First-principles data

Within r2SCAN meta-GGA, tetragonal N<sub>2</sub>Nb<sub>2</sub>Ni (space group I4/mmm, tetragonal) is found to have a bulk elastic modulus of 292 GPa. Y2ZnO2Cl4 (space group P-4m2) was studied in r2SCAN+rVV10, where its bulk elastic modulus equals 36 GPa. monoclinic AuI<sub>3</sub>K (space group P2<sub>1</sub>/c, monoclinic) (spin-restricted) was studied in r2SCAN+rVV10, where its bulk elastic modulus equals 14 GPa. hexagonal RuSiZr (space group P-62m, hexagonal) was studied in DFT (PBE), where its bulk elastic modulus equals 192 GPa. Within r2SCAN+rVV10, rhombohedral BiCdTe<sub>3</sub>Tl (space group R3m, rhombohedral) is found to have a bulk elastic modulus of 36 GPa. Within r2SCAN meta-GGA, orthorhombic BaIn<sub>2</sub> (space group Imma, orthorhombic) is found to have a bulk elastic modulus of 35 GPa. Within r2SCAN meta-GGA, BiPd4Te3 (space group P-6m2) is found to have a bulk elastic modulus of 104 GPa. Within DFT (PBE), orthorhombic BCuS<sub>2</sub> (space group Pna2<sub>1</sub>, orthorhombic) is found to have a bulk elastic modulus of 112 GPa.